Formula, Case, Functional, Remark, Result
clean Co(0001) single-crystal surface, "ordered monolayer of the phosphonic acid C18H39O3P (R-PO(OH)2 → RPO3* + H2, R = octadecyl), Γ = 3.81 molecules nm⁻², 1/cell", BEEF-vdW on rev-vdW-DF2 geometries, not checked against measurements, reaction energy per molecule relative to the uncoated surface and gas-phase molecules (negative = favorable) -1.68 eV; substrate work function before coating 5.14 eV
clean Cu(100) single-crystal surface, "ordered monolayer of the carboxylic acid C7HF5O2 (R-COOH → RCOO* + ½ H2, R = pentafluorophenyl), Γ = 3.94 molecules nm⁻², 2/cell", optB88-vdW on rev-vdW-DF2 geometries, not checked against measurements, reaction energy per molecule relative to the uncoated surface and gas-phase molecules (negative = favorable) -1.70 eV
"bare θ-TaN(0001), ending in Ta", "ordered monolayer of the amine C12H27N (R-NH2 → RNH2*, R = dodecyl), Γ = 3.84 molecules nm⁻², 2/cell", r²SCAN+rVV10 on rev-vdW-DF2 geometries, "not checked against measurements; the uncoated surface has a lower, rebuilt form", reaction energy per molecule relative to the uncoated surface and gas-phase molecules (negative = favorable) -2.20 eV
pristine (110) surface of rutile SnO2, "ordered monolayer of the carboxylic acid C12H24O2 (R-COOH → RCOO* + H*, R = undecyl, H* on a surface anion), Γ = 3.11 molecules nm⁻², 2/cell", optB88-vdW on rev-vdW-DF2 geometries, not checked against measurements; sensitive to the slab's thickness, reaction energy per molecule relative to the uncoated surface and gas-phase molecules (negative = favorable) -3.57 eV
"bare tetragonal SrTiO3(001), TiO2-ended", "ordered monolayer of the thiol C10H5F17S (R-SH → RS* + H*, R = 1H,1H,2H,2H-perfluorodecyl, H* on a surface anion), Γ = 2.2 molecules nm⁻², 2/cell", BEEF-vdW on rev-vdW-DF2 geometries, not checked against measurements, reaction energy per molecule relative to the uncoated surface and gas-phase molecules (negative = favorable) -1.63 eV
bare anatase TiO2(101), "ordered monolayer of the phosphonic acid C11H23O3P (R-PO(OH)2 → RPO3H* + H*, R = undec-10-enyl, H* on a surface anion), 5.17 molecules per nm², 2 per cell", rev-vdW-DF2, "not checked against measurements; protons moved, so the layer isn't quite the equation's product", "reaction energy per molecule relative to the uncoated surface and gas-phase molecules (negative = favorable) -2.64 eV; ΔE_rxn per unit area (vs uncoated surface + gas, negative if exothermic) -13.6 eV/nm²"
clean Al(111) single-crystal surface, "ordered monolayer of the phosphonic acid C10H6F17O3P (R-PO(OH)2 → RPO3* + H2, R = 1H,1H,2H,2H-perfluorodecyl), Γ = 3.63 molecules nm⁻², 1/cell", optB88-vdW on rev-vdW-DF2 geometries, not checked against measurements; a thicker slab binds a little more weakly, reaction energy per molecule relative to the uncoated surface and gas-phase molecules (negative = favorable) -4.62 eV
clean Ni(111) single-crystal surface, "ordered monolayer of the carboxylic acid C7HF5O2 (R-COOH → RCOO* + ½ H2, R = pentafluorophenyl), Γ = 3.21 molecules nm⁻², 2/cell", optB88-vdW on rev-vdW-DF2 geometries, not checked against measurements, reaction energy per molecule relative to the uncoated surface and gas-phase molecules (negative = favorable) -1.55 eV
bare MgO(100), "ordered monolayer of the sulfonic acid C10H5F17O3S (R-SO3H → RSO3* + H*, R = 1H,1H,2H,2H-perfluorodecyl, H* on a surface anion), 2.84 molecules per nm², 1 per cell", BEEF-vdW on rev-vdW-DF2 geometries, not checked against measurements, reaction energy per molecule relative to the uncoated surface and gas-phase molecules (negative = favorable) -2.74 eV
"bare CoSi2(111), ending in a Si-Co-Si trilayer", "ordered monolayer of the phosphonic acid C8H19O3P (R-PO(OH)2 → RPO3H* + ½ H2, R = octyl), Γ = 4.1 molecules nm⁻², 2/cell", rev-vdW-DF2, "not checked against measurements; a packing that reacted further is lower, so the layer may not last; a proton has passed between the heads, so the equation gives their average form; includes a rearrangement of the surface", "reaction energy per molecule relative to the uncoated surface and gas-phase molecules (negative = favorable) -2.57 eV; ΔE_rxn per unit area (vs uncoated surface + gas, negative if exothermic) -10.5 eV/nm²"
bare monoclinic ZrO2(001) substrate, "ordered monolayer of the thiol C18H38S (R-SH → RS* + H*, R = octadecyl, H* on a surface anion), Γ = 2.48 molecules nm⁻², 2/cell", optB88-vdW on rev-vdW-DF2 geometries, not checked against measurements; the surface may rebuild to a lower form; includes a rearrangement of the surface, reaction energy per molecule relative to the uncoated surface and gas-phase molecules (negative = favorable) -3.48 eV
clean Rh(111) single-crystal surface, "ordered monolayer of the thiol C11H24OS (R-SH → RS* + ½ H2, R = 11-hydroxyundecyl), Γ = 4.02 molecules nm⁻², 1/cell", BEEF-vdW on rev-vdW-DF2 geometries, not checked against measurements, reaction energy per molecule relative to the uncoated surface and gas-phase molecules (negative = favorable) -2.31 eV; substrate work function before coating 5.36 eV
clean Pt(111) single-crystal surface, "ordered monolayer of the alcohol C12H26O (R-OH → RO* + ½ H2, R = dodecyl), Γ = 3.75 molecules nm⁻², 1/cell", r²SCAN+rVV10 on rev-vdW-DF2 geometries, not checked against measurements, reaction energy per molecule relative to the uncoated surface and gas-phase molecules (negative = favorable) -0.72 eV; substrate work function before coating 5.84 eV
adsorbate-free RuO2(110), "ordered monolayer of the amine C8H19N (R-NH2 → RNH2*, R = octyl), Γ = 3.4 molecules nm⁻², 2/cell", BEEF-vdW on rev-vdW-DF2 geometries, "not checked against measurements; r2SCAN+rVV10's magnetism here may be an artefact; without spin, though the layer may be magnetic", reaction energy per molecule relative to the uncoated surface and gas-phase molecules (negative = favorable) -1.86 eV
adsorbate-free AlN(10-10), "ordered monolayer of the sulfonic acid C18H38O3S (R-SO3H → RSO3* + H*, R = octadecyl, H* on a surface anion), Γ = 2.59 molecules nm⁻², 2/cell", rev-vdW-DF2, not checked against measurements, "reaction energy per molecule relative to the uncoated surface and gas-phase molecules (negative = favorable) -6.27 eV; ΔE_rxn per unit area (vs uncoated surface + gas, negative if exothermic) -16.3 eV/nm²"
bare Pd(111), "ordered monolayer of the thiol C10H5F17S (R-SH → RS* + ½ H2, R = 1H,1H,2H,2H-perfluorodecyl), 3.05 molecules per nm², 1 per cell", optB88-vdW on rev-vdW-DF2 geometries, not checked against measurements; r2SCAN+rVV10's magnetism here may be an artefact, reaction energy per molecule relative to the uncoated surface and gas-phase molecules (negative = favorable) -2.62 eV
bare Ti(0001), "ordered monolayer of the carboxylic acid C9H18O2 (R-COOH → RCOO* + ½ H2, R = octyl), 5.39 molecules per nm², 2 per cell", optB88-vdW on rev-vdW-DF2 geometries, "not checked against measurements; r2SCAN+rVV10's magnetism here may be an artefact; a carboxylate has bent over, and binds through its carbon too; without spin, though the layer may be magnetic", reaction energy per molecule relative to the uncoated surface and gas-phase molecules (negative = favorable) -5.51 eV
bare NiAl(110), "ordered monolayer of the phosphonic acid C11H26NO3P (R-PO(OH)2 → RPO3H* + ½ H2, R = 11-aminoundecyl), 4.33 molecules per nm², 1 per cell", rev-vdW-DF2, not checked against measurements, "reaction energy per molecule relative to the uncoated surface and gas-phase molecules (negative = favorable) -3.28 eV; ΔE_rxn per unit area (vs uncoated surface + gas, negative if exothermic) -14.2 eV/nm²; substrate work function before coating 4.95 eV"
"Al2O3(1-102) (α phase, clean surface)", "ordered monolayer of the alcohol C4H10O (R-OH → RO* + H*, R = butyl, H* on a surface anion), Γ = 2.74 molecules nm⁻², 2/cell", BEEF-vdW on rev-vdW-DF2 geometries, "not checked against measurements; protons moved, so the layer isn't quite the equation's product", reaction energy per molecule relative to the uncoated surface and gas-phase molecules (negative = favorable) -1.62 eV
clean Ta(110) single-crystal surface, "ordered monolayer of the thiol C6HF5S (R-SH → RS* + ½ H2, R = pentafluorophenyl), Γ = 3.72 molecules nm⁻², 2/cell", BEEF-vdW on rev-vdW-DF2 geometries, "not checked against measurements; a packing with broken molecules is lower, so the layer may not last", reaction energy per molecule relative to the uncoated surface and gas-phase molecules (negative = favorable) -2.71 eV
adsorbate-free RuAl(110), "ordered monolayer of the amine C8H19N (R-NH2 → RNH2*, R = octyl), Γ = 3.99 molecules nm⁻², 1/cell", optB88-vdW on rev-vdW-DF2 geometries, not checked against measurements; r2SCAN+rVV10's magnetism here may be an artefact, reaction energy per molecule relative to the uncoated surface and gas-phase molecules (negative = favorable) -1.88 eV
clean Ag(111) single-crystal surface, "ordered monolayer of the phosphonic acid C6H6F9O3P (R-PO(OH)2 → RPO3H* + ½ H2, R = 1H,1H,2H,2H-perfluorohexyl), Γ = 3.47 molecules nm⁻², 1/cell", BEEF-vdW on rev-vdW-DF2 geometries, not checked against measurements, reaction energy per molecule relative to the uncoated surface and gas-phase molecules (negative = favorable) -1.19 eV; substrate work function before coating 4.68 eV
clean Nb(110) single-crystal surface, "ordered monolayer of the phosphonic acid C12H27O3P (R-PO(OH)2 → RPO3H* + ½ H2, R = dodecyl), Γ = 3.72 molecules nm⁻², 2/cell", r²SCAN+rVV10 on rev-vdW-DF2 geometries, not checked against measurements, reaction energy per molecule relative to the uncoated surface and gas-phase molecules (negative = favorable) -4.30 eV; substrate work function before coating 4.68 eV
clean hexagonal La2O3(0001) slab, "ordered monolayer of the carboxylic acid C5H10O2 (R-COOH → RCOO* + H*, R = butyl, H* on a surface anion), Γ = 2.99 molecules nm⁻², 2/cell", rev-vdW-DF2, not checked against measurements; includes a rearrangement of the surface, "reaction energy per molecule relative to the uncoated surface and gas-phase molecules (negative = favorable) -2.06 eV; ΔE_rxn per unit area (vs uncoated surface + gas, negative if exothermic) -6.2 eV/nm²"